First-principles data

r²SCAN run on PtAl2 in Fm-3m, fluorite phase, relaxed tensile test along [100], constant confining pressure of 8 GPa, σ and ε referenced to the hydrostatically compressed crystal (remark: past the first instability in r2SCAN) finished: bond length d of the most stretched Al–Al pair at a tensile strain of 25% = 3.625 Å, bond length d of the most stretched Al–Al pair at a tensile strain of 27.5% = 3.698 Å, bond length d of the most stretched Al–Al pair at a tensile strain of 30% = 3.771 Å, bond length d of the most stretched Al–Al pair at a tensile strain of 32.5% = 3.843 Å, bond length d of the most stretched Al–Al pair at a tensile strain of 35% = 3.916 Å, bond length d of the most stretched Al–Al pair at a tensile strain of 37.5% = 3.988 Å